Computed values

| formula | system | method | remark | energy of the segregated solute minus that of the solute on a substitutional site in bulk NiAl [eV] |
|---|---|---|---|---|
| Co substituting for Al at the Σ7 (321)[-111] symmetric tilt grain boundary in CsCl-type NiAl | substituting for Al 0.5 Å from the boundary plane, one solute atom per 0.92 nm² | DFT-r2SCAN | not checked against measurements | -0.29 |